Computed values

r2SCAN+rVV10 with HSE06 band edges gives the rhombohedral BaTiO<sub>3</sub>(11-20)/Y<sub>2</sub>Ti<sub>2</sub>O<sub>7</sub>(110) heterojunction, coincidence cell 2 a valence-band edge of the film above that of the substrate of 0.0414 eV and a conduction-band edge of the film above that of the substrate of -0.794 eV. r2SCAN+rVV10 with HSE06 band edges predicts that R-3m KLaO2(0001) on P63/mmc MoTe2(0001) has a valence-band edge of the film above that of the substrate of 0.227 eV and a conduction-band edge of the film above that of the substrate of 4.15 eV. r2SCAN+rVV10 with HSE06 band edges predicts that the Bi<sub>2</sub>MoO<sub>6</sub>(110)/Bi<sub>2</sub>GeO<sub>5</sub>(110) heterojunction has a valence-band edge of the film above that of the substrate of 0.0159 eV and a conduction-band edge of the film above that of the substrate of -0.470 eV. r2SCAN+rVV10 with HSE06 band edges gives the CaSc<sub>2</sub>O<sub>4</sub>(001)/Ho<sub>2</sub>O<sub>2</sub>Se(0001) heterojunction (remark: 4f levels left out) a valence-band edge of the film above that of the substrate of -2.14 eV and a conduction-band edge of the film above that of the substrate of 0.0933 eV.